Ga on Sn's site next to Sb on Sn's site in rutile SnO2 (P42/mnm) (charge +1, spin 1/2, about Cs symmetry, nucleus: Sn with 6 O at 2.03 to 2.21 Å, 2.21 Å from the atom with the most spin) was studied in PBEsol on HSE06 geometries (remark: the isotropic part lacks core polarization), where its ¹¹⁹Sn isotropic hyperfine parameter equals 134 MHz and its anisotropic ¹¹⁹Sn hyperfine coupling constant b (A∥ = a + 2b) equals 3.74 MHz.